According to MACE-MPA-0 (machine-learned potential), tetragonal Pt2RhCu9 (P4/mmm) has a K_0 of 149 GPa.